First-principles data

Compound & Symmetry & Functional & Result & lab value \\
\hline
Tm4NiTl & F-43m & r2SCAN & density 10.56 g/cm³; E_hull (compound itself excluded from the hull) 5 meV/atom; density of states at the Fermi level 0.90 per eV per atom & - \\
Sr2HoMoO6 & P2_1/c & r2SCAN & density 6.41 g/cm³; E_hull (compound itself excluded from the hull) 3 meV/atom & - \\
Ta5W2 & R-3m & r2SCAN & density 17.41 g/cm³; E_hull (compound itself excluded from the hull) 5 meV/atom; cohesive energy Ec 8.02 eV atom⁻¹; density of states at the Fermi level 0.94 per eV per atom & - \\
foordite SnNb2O6 & - & r²SCAN+rVV10 & density 5.75 g/cm³; E_hull (compound itself excluded from the hull) -32 meV/atom; cohesive energy Ec 6.43 eV atom⁻¹ & - \\
InSnSb & Imm2 & r²SCAN+rVV10 & density 7.23 g/cm³; E_hull (compound itself excluded from the hull) 137 meV/atom; cohesive energy Ec 2.94 eV atom⁻¹; density of states at the Fermi level 0.40 per eV per atom & - \\
Y2ZrO5 & C2/c & r2SCAN & density 5.30 g/cm³; E_hull (compound itself excluded from the hull) 85 meV/atom; cohesive energy Ec 7.28 eV atom⁻¹ & - \\
CsMnH3 & P6_3/mmc & r2SCAN & density 3.48 g/cm³; E_hull (compound itself excluded from the hull) 10 meV/atom; cohesive energy Ec 2.38 eV atom⁻¹ & - \\
Y3Hf2N4 & C2/m & r2SCAN & density 8.34 g/cm³; E_hull (compound itself excluded from the hull) 46 meV/atom; cohesive energy Ec 6.66 eV atom⁻¹; density of states at the Fermi level 0.27 per eV per atom & - \\
Tb2RhAl3 & R-3m & r2SCAN & density 7.28 g/cm³; E_hull (compound itself excluded from the hull) 21 meV/atom; density of states at the Fermi level 0.51 per eV per atom & - \\
Ni2GaS3 & Cc & PBEsol & density 4.71 g/cm³; E_hull (compound itself excluded from the hull) 56 meV/atom; density of states at the Fermi level 0.79 per eV per atom & - \\
KNa2GdBr6 & R3 & r²SCAN+rVV10 & density 3.70 g/cm³; E_hull (compound itself excluded from the hull) 33 meV/atom; cohesive energy Ec 3.59 eV atom⁻¹ & - \\
15R-ZnS & - & r²SCAN+rVV10 & density 4.18 g/cm³; E_hull (compound itself excluded from the hull) -568 meV/atom; cohesive energy Ec 3.35 eV atom⁻¹ & ZnS (phase not stated): cohesive energy = 3.18 eV per atom (printed per chemical bond, four bonds per atom pair); ZnS (wurtzite 2H, P63mc): density = 4.09 g/cm³ (X-ray density) \\
thortveitite-type Ca2As2O7 & - & r2SCAN & density 3.59 g/cm³; E_hull (compound itself excluded from the hull) 11 meV/atom; cohesive energy Ec 4.94 eV atom⁻¹ & - \\
Ca3Al2O6 & R3 & r2SCAN & density 2.97 g/cm³; E_hull (compound itself excluded from the hull) 59 meV/atom; cohesive energy Ec 6.00 eV atom⁻¹ & Ca3Al2O6 (Pa-3): density = 3.04 g/cm³ (293 K) \\
Mg2CdZnS4 & Pmn21 & r2SCAN & density 3.27 g/cm³; E_hull (compound itself excluded from the hull) 18 meV/atom; cohesive energy Ec 3.49 eV atom⁻¹ & - \\
W3P & I-42m & PBEsol & density 16.79 g/cm³; E_hull (compound itself excluded from the hull) 56 meV/atom; density of states at the Fermi level 0.57 per eV per atom & - \\